## ZnAl2GeN4 [I-42m]
fully quasi-harmonic phonons in HSE06 (with r2SCAN's k-mesh correction) results
HSE06 fully quasi-harmonic mean linear CTE at 300 K: 3.5 10⁻⁶/K

## BaZnO2 [P3_121]
fully quasi-harmonic phonons in HSE06 (with r2SCAN's k-mesh correction) results
HSE06 fully quasi-harmonic mean linear CTE at 300 K: 10.9 10⁻⁶/K

## Be8Sn7SiAs16 [I-4]
fully quasi-harmonic phonons in HSE06 (with r2SCAN's k-mesh correction) results
HSE06 fully quasi-harmonic mean linear CTE at 300 K: 5.9 10⁻⁶/K

## CaYCu4Si4 [P4/mmm]
fully quasi-harmonic phonons in HSE06 (with r2SCAN's k-mesh correction) results
HSE06 fully quasi-harmonic mean linear CTE at 300 K: 13.7 10⁻⁶/K